Computed values

- Ti<sub>6</sub>PtGa (Pm-3): r²SCAN absorption cross section per particle volume (C<sub>abs</sub>/V) for a small sphere immersed in water, 400 to 700 nm 17 μm²/μm³, absorption cross section per particle volume (C<sub>abs</sub>/V) for a small sphere immersed in water, 700 to 1350 nm 3.2 μm²/μm³
- Li5Sr2Ag5 (Pmmm): r²SCAN avg. Bader vol. (Li) 4.0 Å3, avg. Bader vol. (Sr) 22.9 Å3, avg. Bader vol. (Ag) 38.6 Å3
- LaRhAsF (P4/nmm): r²SCAN Re(ε) at 633 nm 8.4, dielectric loss factor ε″ at 633 nm wavelength 13
- ScPSe<sub>3</sub>S (P-1): r²SCAN+rVV10 electric field gradient (EFG) V<sub>zz</sub> at scandium nuclei 1.61 ×10²¹ V/m², EFG asymmetry parameter η at the Sc site 0.74, Sc quadrupolar coupling constant C<sub>Q</sub> (absolute value) 8.55 MHz, highest ν<sub>NQR</sub>(Sc) 1.73 MHz, electric field gradient (EFG) V<sub>zz</sub> at phosphorus nuclei -1.28 ×10²¹ V/m², EFG asymmetry parameter η at the P site 0.44
- Na<sub>2</sub>CaCeF<sub>8</sub> (I-4m2): r²SCAN electric field gradient (EFG) V<sub>zz</sub> at calcium nuclei -0.33 ×10²¹ V/m², EFG asymmetry parameter η at the Ca site 0.00, Ca quadrupolar coupling constant C<sub>Q</sub> (absolute value) 0.326 MHz, highest ν<sub>NQR</sub>(Ca) 0.070 MHz, electric field gradient (EFG) V<sub>zz</sub> at cerium nuclei -1.38 ×10²¹ V/m², EFG asymmetry parameter η at the Ce site 0.00
- TlCuPuSe<sub>2</sub>S (P2<sub>1</sub>/m): r²SCAN+rVV10 Pu spin moment magnitude (with SOC) 4.11 Bohr magnetons
- ordered Y<sub>3</sub>In<sub>1.5</sub>Al<sub>0.5</sub> (P2<sub>1</sub>/m): r²SCAN average Bader charge of Y 1.23 e, average Bader charge of In -1.76 e, average Bader charge of Al -2.10 e
- Pr<sub>5</sub>CuBi<sub>3</sub> (P6<sub>3</sub>/mcm): r²SCAN+rVV10 DOS at the Fermi level 0.79 per eV per atom
- Rb2Pd2NpTe4 (C2/m), 237Np Mössbauer spectrum: r²SCAN+rVV10 Np Mössbauer isomer shift with respect to NpAl<sub>2</sub> 13 mm/s
- Sr2Ag3Sn (Cm): r²SCAN plasma frequency ω<sub>p</sub> 2.62 eV, Fermi velocity v<sub>F</sub> (rms) 3.84 ×10⁵ m/s, product of resistivity and mean free path 31.8 ×10⁻¹⁶ Ω m², plasma frequency along the direction where it is lowest 1.89 eV, largest intraband plasma frequency 3.07 eV, ρλ along the most favorable axis 25.6 ×10⁻¹⁶ Ω m²
- ZrTiRu (Cmcm): r²SCAN interband contribution to ε<sub>2</sub> at 0.5 eV 52, interband contribution to ε<sub>2</sub> at 0.75 eV 38, interband contribution to ε<sub>2</sub> at 1 eV 32, interband contribution to ε<sub>2</sub> at 1.25 eV 34, interband contribution to ε<sub>2</sub> at 1.5 eV 35, interband contribution to ε<sub>2</sub> at 2 eV 27
- Ca2Cu15Al2 (R-3m): r²SCAN hyperbolic bandwidth 0.00 eV, interband ε<sub>2</sub> averaged over 800–2500 nm 47
- Sc<sub>2</sub>CrRh<sub>5</sub>B<sub>2</sub> (P4/mbm): r²SCAN (remark: metallic, and in good metals electrons carry most of the heat) ratio of bulk to shear moduli (K/G) 2.36, longitudinal wave speed c<sub>L</sub> 6.07 km s⁻¹, transverse wave speed c<sub>T</sub> 3.16 km s⁻¹, average speed of sound 3.54 km s⁻¹, θ<sub>D</sub> 445 K, κ<sub>min</sub> 1.2 W m⁻¹ K⁻¹
- Ni2Fe3Ti(PO4)6 (R3): r²SCAN+U electron occupation of the 3d subshell per nickel atom 8.2, mean energy of the filled nickel 3d states measured from the Fermi level -2.84 eV, electron occupation of the 3d subshell per iron atom 5.6, mean energy of the filled iron 3d states measured from the Fermi level -5.72 eV, electron occupation of the 3d subshell per titanium atom 1.9, mean energy of the filled titanium 3d states measured from the Fermi level -4.13 eV
- La<sub>6</sub>Ir<sub>3</sub>P (P2<sub>1</sub>/m): r²SCAN ΔE<sub>f</sub> -0.91 eV/atom
- CsBaSb (P4/nmm): r²SCAN+rVV10 m<sub>e</sub>* in the ab plane 0.60 m₀, electron m* (∥ c) 2.4 m₀
- BaSrAg2 (Amm2): r²SCAN first-neighbor distance r(Ag–Ag) 2.92 Å, shortest Sr–Ag bond length 3.34 Å, shortest Ba–Ag bond length 3.45 Å
- Lu3PO3 (C2/m): r²SCAN+SOC spin splitting ΔE<sub>VB</sub> 0.00 meV, valence-band linear Rashba/Dresselhaus spin-splitting coefficient 0.00 eV Å, conduction-band spin splitting 0.00 meV, conduction-band spin-splitting coefficient α 0.00 eV Å
- Cs<sub>2</sub>Li<sub>2</sub>SiS<sub>4</sub> (P-1): r²SCAN+rVV10 average Bader charge of Cs 0.81 e, average Bader charge of Li 0.88 e, average Bader charge of Si 2.68 e, average Bader charge of S -1.52 e
- Ba(VO)<sub>2</sub>(PO<sub>4</sub>)<sub>2</sub> (P2<sub>1</sub>/c): r²SCAN+U electron effective mass 27.00 m₀
- Ca<sub>3</sub>Ag<sub>5</sub>F<sub>12</sub> (P-62m): r²SCAN average Bader charge of Ag 0.88 e, average Bader charge of Ca 1.67 e, average Bader charge of F -0.79 e
- Fr<sub>3</sub>Na<sub>2</sub>F<sub>5</sub> (I4/mmm): r²SCAN ΔE<sub>f</sub> -2.82 eV/atom
- Rb<sub>3</sub>Y<sub>2</sub>PaS<sub>6</sub> (C2/m): r²SCAN+rVV10 electron occupation of the 3p subshell per sulfur atom 4.8, mean energy of the filled sulfur 3p states measured from the Fermi level -4.38 eV
- TlYbI3 (Cmcm): r²SCAN+rVV10 ΔE<sub>f</sub> -1.34 eV/atom
- Ti<sub>4</sub>Ta<sub>2</sub>In (C2/m): r²SCAN density of states at the Fermi level with spin-orbit coupling 0.97 per eV per atom
- Sc<sub>3</sub>Au<sub>4</sub>Al<sub>2</sub> (C2/m): r²SCAN Re(ε) at 633 nm -2.9, dielectric loss factor ε″ at 633 nm wavelength 16
- Ba3Mg7Au4 (C2/m): r²SCAN computed band-gap energy 0.00 eV
- ZrFeAs<sub>2</sub> (P4/nmm): r²SCAN shortest Fe–As bond length 2.53 Å, first-neighbor distance r(As–As) 2.65 Å, shortest Zr–As bond length 2.82 Å
- PbGe<sub>3</sub>Br<sub>8</sub> (R-3m): r²SCAN+rVV10 avg. Bader vol. (Pb) 24.4 Å3, avg. Bader vol. (Ge) 17.9 Å3, avg. Bader vol. (Br) 36.1 Å3
- lithium tantalate (Pnma): HSE06 computed band-gap energy 4.77 eV; vs experimental value: LiTaO3 (R3c): band gap 4.7 eV
- Zr<sub>12</sub>AgZn<sub>3</sub> (P4/mmm): r²SCAN dip position in the reflection spectrum 390 nm, R at the reflectance dip 46 %
- RbAgMoCl6 (P312): r²SCAN+U+rVV10 net spin moment 0.22 Bohr magnetons per atom